Calculated properties

Mn9SiGe2 [P-3m1]
functional: GGA-PBEsol
magnetic moment: 1.23 μB per atom